{"compound": "orthorhombic AuGaSTe", "space_group": "Fmmm", "method": "r2SCAN", "volumetric mass density [g/cm3]": 7.839, "average distance from each atom to its closest neighbor [angstrom]": 2.738, "unit-cell edge length a [angstrom]": 7.002, "unit-cell edge length b [angstrom]": 8.761, "unit-cell parameter c [angstrom]": 11.78, "mean distance between the gold site and the 4 closest atoms [angstrom]": 2.693}